First-principles data

r2SCAN predicts that a palladium-for-tantalum substitution in B-Ta2O5 (remark: this charge state isn't settled) has a d_NN(Pd–O) at q = -2 of 1.96 Å, an off-center distance of the Pd dopant, charge state -2 of 0.16 Å, a d_NN(Pd–O) at q = -3 of 2.08 Å, an off-center distance of the Pd dopant, charge state -3 of 0.11 Å, a d_NN(Pd–O) at q = -5 of 2.04 Å and an off-center distance of the Pd dopant, charge state -5 of 1.06 Å.
HSE06 predicts that a palladium-for-scandium substitution in cubic Sc2O3 [Ia-3, #206] (on the 8a site with 6 O neighbours at a mean 2.12 Å) has a d_NN(Pd–O) at q = -2 of 2.29 Å, an off-center distance of the Pd dopant, charge state -2 of 0.00 Å, a d_NN(Pd–O) at q = -3 of 2.10 Å and an off-center distance of the Pd dopant, charge state -3 of 1.09 Å.